Si(100)(2×1) with 0.5 ML NH<sub>2</sub> and 0.5 ML H paired on each dimer, with NH<sub>2</sub> confined to one side of the row, F atom (bonded to Si of the surface; one of 3 alike) of reacted NF3 (split into N (on Si) and 3 × F (on Si)), coverage 0.85 per nm² | r²SCAN+rVV10 (remark: other products may be lower) | bond length between adsorbate F and surface Si 1.62 Å | height z (z = 0 at the top heavy atom of the adsorbate-free surface) 0.7 Å
aminated monoclinic HfO<sub>2</sub>(001) with 3.8 × 10¹⁴ cm⁻² bridging NH<sub>2</sub> and 3.8 × 10¹⁴ cm⁻² bridging OH, Mo atom (in F5Mo; bonded to 5 F, and to O of the surface) of reacted MoF6 (split into F5Mo (on O) and F (on Hf)), coverage 0.95 per nm² | r²SCAN+rVV10 (remark: the surface is metastable, as it has a lower form; other products may be lower) | min. Mo-F bond distance 1.84 Å | largest bond length d(Mo–F) 1.93 Å | bond length between adsorbate Mo and surface O 1.74 Å | height z (z = 0 at the top heavy atom of the adsorbate-free surface) 2.4 Å
α-cristobalite SiO2(101) with 4.9 Cl per nm², etch step (*O)SiCl3 + HCl(g) → *OH + SiCl4(g) (HCl breaking the last Si-O back bond; once the site has reacted with 2 HCl), 1.63 nm² cell | HSE06-D3(BJ)//r²SCAN+rVV10 with a CCSD(T) cluster correction (remark: r2SCAN+rVV10 missed its lab check on barriers) | E<sub>a</sub> (from the adsorbed state) 1.70 eV | barrier height relative to the separated reactants 1.48 eV | reverse barrier height measured from the adsorbed product state 1.32 eV | ΔE<sub>overall</sub> (maximum of later-state minus earlier-state energy, incl. desorption) 1.70 eV
amorphous indium gallium zinc oxide with an atomic ratio of In:Ga:Zn = 5:1:6, O atom (bonded to 1 In and 2 Zn; 3.83 Å from the defect) at an O vacancy holding one H (charge -1; as H on metal; the missing O was bonded to 4 In; nearest metals In at 1.5 Å, In at 2.1 Å, In at 2.2 Å, In at 2.5 Å and Zn at 3.7 Å) | r2SCAN (remark: not checked against measurements; a learned potential made the glass; it may ionize in a larger cell; metals trap two of the electrons, and in HSE06 such forms are almost never as stable as charge +1; without the cell's charged background, about 0.2 eV higher per unit of positive charge; with the core hole its sign may differ) | initial-state O 1s core-level binding energy shift relative to the O average in the defect-free film -0.15 eV | initial-state contribution to the O 1s binding energy shift, referenced to the same atom with no defect present -0.10 eV
a single Fe adatom at a close-packed step of Rh(100) | transition-state theory on PBEsol (remark: the same calculation in r2SCAN+rVV10 missed its lab check on barriers) | hop frequency per pathway on the terrace at 25 °C 0.00052 s⁻¹ | hop frequency per pathway on the terrace at 100 °C 0.80 s⁻¹ | hop frequency per pathway on the terrace at 250 °C 3400 s⁻¹ | hop frequency per pathway on the terrace at 400 °C 360000 s⁻¹
molybdenum mononitride in Pnma | PBEsol on r²SCAN geometries | formation energy from the elements -0.6 eV atom⁻¹; vs lab value: MoN (phase not stated): formation enthalpy = -70 kJ/mol, or -0.363 eV/atom
unsupported w-ZnO(10-10) film (P6_3mc, 6 cation layers), 2×1 cell, bare, doped with 1 Mg for Zn per 34 Å² cell, dopants in the middle layers | r²SCAN+rVV10 (remark: not checked against measurements; the k-mesh can miss a band edge) | ionisation energy I (mean of top and bottom faces) 5.92 eV | average electron affinity (EA) of the top and bottom surfaces 4.75 eV | theoretical energy gap (counting any surface states) 1.2 eV
N<sub>2</sub>O* dissociating to NO* + N* on Ru(0001) at 3.1 Me-amd/nm², 1.59 nm² cell, Me-amd: N,N'-dimethylacetamidinate | harmonic transition-state theory on RPBE//rev-vdW-DF2 | log10 γ (reaction probability per gas-phase collision with the surface, no blocking by the layer, 300 °C) -7.5
α-alumina in R-3c, (C<sub>Al</sub>–La<sub>Al</sub>) defect complex, charge -1, C1 symmetry, local vibrational mode: the 2nd highest of 2, an asymmetric O-C-O stretch | RPBE at r²SCAN's lattice (remark: its lab check passed, but had no case like this) | harmonic frequency ω 1004 1/cm
uncovered (110) face of molybdenum, band of the umbrella of CH3 bonded to Mo and Si (mixed with the antisymmetric deformation of CH3 bonded to Mo and Si; 3 modes per cell) at the reacting site after the step SiHMe3 → SiMe3* + H*, 1.1 nm² cell | rev-vdW-DF2 (remark: such values missed their lab check in r2SCAN+rVV10; the product may have lower forms) | intensity-weighted mean harmonic frequency 1297 1/cm
interstitial H near the HfO<sub>2</sub>–InAs(001) interface (In-terminated InAs), 2.1 Å into the InAs from interface 1, the upper cation-terminated (001) face of InAs against HfO2, bonded to 1 As at charge +1, bonded to 1 In at charge -1 | HSE06 (remark: one site in one model) | net magnetic moment (spin only) in charge state 0 1 μB | length of the shortest bond formed by the H atom, with As, charge state 0 1.561 Å | IAO charge on the hydrogen atom (q = 0) -0.03 e | Hirshfeld spin on the main spin-bearing atom, In, q = 0 0.26 μB
amorphous InGaZnO4 with 6.9 OH per nm², band of the bend of OH bonded to Ga and In (the 4th highest in wavenumber of 4 such; one mode per cell) at the reacting site before the step O-H* + WF6 → O-WF5* + HF, 1.2 nm² cell | PBEsol (remark: such values missed their lab check in r2SCAN+rVV10; one small patch, and a learned potential made the glass; less sure, as it couples to atoms that were held) | harmonic frequency ω 406 1/cm
pristine InP(110), surface In atom (bonded to 3 P, and to N of the adsorbate; 2.4 Å below the adsorbate-free surface's top heavy atom) beside reacted NF3 (split into N (on In and P), 2 × F (on P) and F (on In)), coverage 0.68 per nm² | r²SCAN ΔSCF on r²SCAN+rVV10 geometries (remark: its lab check passed, but had no case like this; its calibration, in a metal, may not carry over; other products may be lower) | In 3d5/2 BE (vs. E<sub>vac</sub> of the adsorbate-free surface, one-point calibration to experiment) 449.42 eV
monoclinic gallium oxide, Os<sub>Ga</sub> center, on the Ga site with 6 O neighbours at a mean 2.00 Å, net spin 3 μB at charge +2 and 2 μB at charge +1 | DD-r²SCAN (remark: the host also self-traps holes; such barriers missed their lab check, and real ones can be far lower) | classical barrier to hole trapping by the defect in charge state +1, from configuration-coordinate curves 0.77 eV | E<sub>b</sub> (Marcus), hole capture, q = +1 0.68 eV
clean CoSi<sub>2</sub>(111) with the surface stacking sequence Si/Co/Si, C atom (bonded to O and Co, and to Co of the surface) of intact adsorbed Co2(CO)8, coverage 0.91 per nm² | PBEsol ΔSCF on r²SCAN+rVV10 geometries (remark: its lab check passed, but had no case like this; at best metastable, as a reacted form is lower) | C 1s binding energy (referenced to the Fermi level, calibrated to one measured line) 285.20 eV
Cu<sub>2</sub>O(111) slab with 2.4 HBr per nm² adsorbed on its originally bare surface, 1.24 nm² cell | r²SCAN+rVV10 (remark: a rebuilt layer, which a real surface needn't reach) | mean Bader charge per added bromine atom bonded to 2 Cu -0.42 e | mean Br-Cu bond length for added bromine bonded to 2 Cu 2.357 Å
gaseous SiCl2(OtBu), name: (tert-butoxo)dichlorosilicon | binary-encounter-Bethe (BEB) theory on G0W0 levels//ωB97X-D3(BJ) (remark: not checked against measurements) | total electron-impact ionization cross section Q<sub>ion</sub>(70 eV) 22.6 Å² | total electron-impact ionization cross section Q<sub>ion</sub>(100 eV) 21.9 Å² | total electron-impact ionization cross section Q<sub>ion</sub>(200 eV) 17.2 Å² | total electron-impact ionization cross section Q<sub>ion</sub>(500 eV) 9.99 Å² | total electron-impact ionization cross section Q<sub>ion</sub>(1000 eV) 6.03 Å²
clean Al(111) single-crystal surface, ordered monolayer of the phosphonic acid C11H23O3P (R-PO(OH)2 → RPO3H* + ½ H2, R = undec-10-enyl), 4.84 molecules per nm², 1 per cell | rev-vdW-DF2 | number of gauche defects in the tails 0 per cell | average number of bonds formed with the substrate 2 per molecule | average length of the bonds between the molecule's oxygen and surface aluminum 1.96 Å